Formula; System; Method; Remark; Desorption energy E_des of the volatile product [eV]
α-cristobalite SiO2(101) with 4.9 Cl per nm²; "etch step (*O)2SiCl2 + HCl(g) + H2O(g) → (*O)SiCl3 + *OH + H2O(g) (HCl breaking the Si-O back bond, with H2O as the proton's relay; once the site has reacted with 1 HCl), 1.63 nm² cell"; HSE06-D3(BJ)//r²SCAN+rVV10 with a ωB97M-V cluster correction; "not checked against measurements; a better way to the gas may need less"; 0.51